DFT results

With MACE-MPA-0 (machine-learned potential), we obtain for orthorhombic Y5AsSe4 (space group Immm) a compression modulus of 76 GPa.

With PET-OMat-S (machine-learned potential), we obtain for CoPdZrSi2 (space group C2) a compression modulus of 163 GPa.

With SevenNet-0 (machine-learned potential), we obtain for Ca2AlNbO6 (space group C2/m) a compression modulus of 167 GPa.

Calculations on Pd2TeSe6 (space group P-31m) with r²SCAN yield a compression modulus of 51 GPa.

With PET-OMat-S (machine-learned potential), we obtain for orthorhombic Mg3Y2Co2 (space group Cmmm) a compression modulus of 48 GPa.

With r²SCAN, we obtain for rhombohedral MgCdHg2Se4 (space group R3m) a compression modulus of 50 GPa.

With PBEsol, we obtain for trigonal Pb4Hg2Se5Te (space group P-3m1) a compression modulus of 57 GPa.

Calculations on Bi2Se2S (space group R3m) with rev-vdW-DF2 yield a compression modulus of 36 GPa.

With MACE-MPA-0 (machine-learned potential), we obtain for tetragonal CdMg3Se4 (space group I-42m) a compression modulus of 46 GPa.

With r²SCAN, we obtain for tetragonal Na2InGaSe4 (space group I-4) a compression modulus of 29 GPa.

With GAM, we obtain for trigonal Mg4STe3 (space group P3m1) a compression modulus of 34 GPa.

Calculations on rhombohedral Nb3Ta2Mo2 (space group R-3m) with HSE06 yield a compression modulus of 213 GPa.

With EAM (force field), we obtain for tetragonal CoPt2Pd2 (space group I4/mmm) a compression modulus of 240 GPa.

Calculations on monoclinic Sc4SiO8 (space group C2/m) with MACE-MPA-0 (machine-learned potential) yield a compression modulus of 126 GPa.

Calculations on Li3AgI4 (space group Amm2) with PET-OMat-S (machine-learned potential) yield a compression modulus of 16 GPa.

Calculations on orthorhombic MgZnLa2Al2 (space group Immm) with PET-MAD-S 1.6 (machine-learned potential) yield a compression modulus of 51 GPa.

Calculations on NaCl-type gallium monoarsenide with GFN1-xTB (tight binding) yield a compression modulus of 68 GPa. As measured, GaAs (zincblende, F-43m) has a bulk modulus of 75.5 GPa (300 K).

Calculations on tetragonal ScTiCu4Ga2 (space group P4/mmm) with MACE-MPA-0 (machine-learned potential) yield a compression modulus of 102 GPa.

With PBEsol, we obtain for Au2CdPbS3Te (space group Cm) (remark: doubtful: the cell's symmetry or starting geometry may have kept it from a lower structure) a compression modulus of 59 GPa.

With PET-OMat-S (machine-learned potential), we obtain for tetragonal Ir12Co2Ni (space group I4/m) a compression modulus of 295 GPa.

With HSE06, we obtain for D1a MoNi4 a compression modulus of 245 GPa.

With PBEsol, we obtain for cubic Au7Ge (space group Fm-3m) a compression modulus of 155 GPa.

Calculations on ScBiS3 (space group P-1) (P-1 order with 75% unlike pairs) with PET-OMat-S (machine-learned potential) yield a compression modulus of 37 GPa.

Calculations on TiF3 (space group Pm-3m) with r²SCAN yield a compression modulus of 113 GPa.